Simulation summary

Calculations on a neutral Se-on-Ga antisite defect (next to 1 Al, 2 S and 1 Se) in a sheet of AlGa₅Se₃S₃ (36-atom cell) with GGA-PBEsol (remark: doubtful) yield an electron affinity of 5.56 eV.